Computed values

compound & symmetry & method & result \\
\hline
CaW2O(PO4)2 & Pnma & r²SCAN+U & average Bader volume of Ca 12.5 Å3; average Bader volume of W 14.8 Å3; average Bader volume of P 2.8 Å3; average Bader volume of O 14.6 Å3 \\
orthorhombic La$_2$Ni$_7$P$_4$ & No. 31 & r²SCAN & average Bader volume of La 20.2 Å3; average Bader volume of Ni 11.8 Å3; average Bader volume of P 16.1 Å3 \\
monoclinic InIr$_2$O$_6$ & No. 11 & r²SCAN & average Bader volume of In 11.6 Å3; average Bader volume of Ir 11.4 Å3; average Bader volume of O 11.5 Å3 \\
monoclinic C$_{12}$H$_8$CuN$_2$O$_4$ & No. 15 & r²SCAN+rVV10 & average Bader volume of N 12.2 Å3; average Bader volume of H 5.7 Å3; average Bader volume of Cu 11.2 Å3; average Bader volume of C 9.0 Å3; average Bader volume of O 16.4 Å3 \\
Li3CuTe2 & Ibam & r²SCAN & average Bader volume of Li 4.0 Å3; average Bader volume of Cu 15.9 Å3; average Bader volume of Te 48.3 Å3 \\
tetragonal V$_5$MnRu$_4$ & No. 123 & r²SCAN & average Bader volume of V 9.7 Å3; average Bader volume of Mn 14.1 Å3; average Bader volume of Ru 17.8 Å3 \\
BaSrMg6 & Amm2 & r²SCAN & average Bader volume of Ba 33.2 Å3; average Bader volume of Sr 24.6 Å3; average Bader volume of Mg 33.1 Å3 \\
RaZr2F10 & C2/c & r²SCAN & average Bader volume of Ra 28.2 Å3; average Bader volume of Zr 9.7 Å3; average Bader volume of F 15.3 Å3 \\
YCuGa4 & Cmcm & r²SCAN & average Bader volume of Y 15.9 Å3; average Bader volume of Cu 14.9 Å3; average Bader volume of Ga 18.4 Å3 \\
triclinic C$_6$H$_{10}$NNaO$_9$S & No. 2 & r²SCAN+rVV10 & average Bader volume of Na 8.3 Å3; average Bader volume of C 9.5 Å3; average Bader volume of O 16.7 Å3; average Bader volume of N 7.0 Å3; average Bader volume of H 3.0 Å3; average Bader volume of S 5.0 Å3 \\
rhombohedral Bi$_6$GaO$_{12}$ & No. 148 & r²SCAN & average Bader volume of Bi 16.9 Å3; average Bader volume of Ga 7.4 Å3; average Bader volume of O 13.8 Å3 \\
monoclinic Li(O$_2$)$_4$ & No. 10 & r²SCAN+rVV10 & average Bader volume of Li 3.0 Å3; average Bader volume of O 12.7 Å3 \\
monoclinic Ba$_8$V$_7$O$_{22}$ & No. 12 & r²SCAN+U & average Bader volume of Ba 22.8 Å3; average Bader volume of V 7.7 Å3; average Bader volume of O 14.5 Å3 \\
Cu2ZnAl & P4/mmm & r²SCAN & average Bader volume of Cu 15.2 Å3; average Bader volume of Zn 12.3 Å3; average Bader volume of Al 7.9 Å3 \\
orthorhombic Sc$_2$Zn$_4$Al$_3$ & No. 64 & r²SCAN & average Bader volume of Sc 12.6 Å3; average Bader volume of Zn 21.2 Å3; average Bader volume of Al 13.9 Å3 \\
CoNbTe5 & Cmcm & r²SCAN+rVV10 & average Bader volume of Co 12.0 Å3; average Bader volume of Nb 14.6 Å3; average Bader volume of Te 31.1 Å3 \\
trigonal KNiAsCl$_6$ & No. 149 & r²SCAN+U+rVV10 & average Bader volume of K 21.7 Å3; average Bader volume of Ni 10.2 Å3; average Bader volume of As 14.0 Å3; average Bader volume of Cl 30.9 Å3 \\
RuCu₃K₂F₁₂ & R3̄m & r²SCAN+U & average Bader volume of K 23.5 Å3; average Bader volume of Cu 9.1 Å3; average Bader volume of Ru 10.6 Å3; average Bader volume of F 15.0 Å3 \\
tetragonal Pd$_{12}$Pt$_3$Al & No. 123 & r²SCAN & average Bader volume of Pd 15.0 Å3; average Bader volume of Pt 17.0 Å3; average Bader volume of Al 6.8 Å3 \\
VFeAl & I4mm & r²SCAN & average Bader volume of V 11.6 Å3; average Bader volume of Fe 15.7 Å3; average Bader volume of Al 11.2 Å3 \\
monoclinic Pd$_5$Pt$_5$Cu$_2$ & No. 12 & r²SCAN & average Bader volume of Pd 14.3 Å3; average Bader volume of Pt 16.4 Å3; average Bader volume of Cu 10.6 Å3 \\
monoclinic RhCu$_3$Zn$_6$ & No. 11 & r²SCAN & average Bader volume of Rh 16.9 Å3; average Bader volume of Cu 12.9 Å3; average Bader volume of Zn 12.3 Å3 \\
trigonal RhPd$_7$Pt$_4$ & No. 164 & r²SCAN & average Bader volume of Rh 14.5 Å3; average Bader volume of Pd 14.4 Å3; average Bader volume of Pt 16.1 Å3 \\
orthorhombic NbRuRhIr & No. 47 & r²SCAN & average Bader volume of Nb 11.6 Å3; average Bader volume of Ru 14.7 Å3; average Bader volume of Rh 14.8 Å3; average Bader volume of Ir 17.2 Å3 \\